Calculated properties

Formula & Symmetry & System & Theory & Result \\
\hline
KLaSn$_2$O$_6$ & Imm2, No. 44 & - & MACE-MPA-0+D3(BJ) (machine-learned potential) & formation enthalpy -2.4 eV per atom \\
ZrSn$_2$S$_2$Se$_4$ & P3m1, No. 156 & +1.2% uniaxial deformation along [0001] & r²SCAN+D3(BJ) & lattice parameter a 3.763 angstrom; lattice parameter c 18.54 angstrom; mass density 5.175 g cm⁻³; mean nearest-neighbour (NN) spacing 2.647 angstrom; smallest first-neighbour distance of sulfur 2.570 angstrom; maximum distance from S to its first-shell neighbors 2.605 angstrom \\
Rb$_3$BiSe$_4$ & I$\bar{4}$3m, No. 217 & - & r2SCAN & V/N 37 A^3/atom \\
Ga$_2$Al$_2$BP$_5$ & R3m, No. 160 & - & GFN1-xTB (tight binding) & V/N 20 A^3/atom \\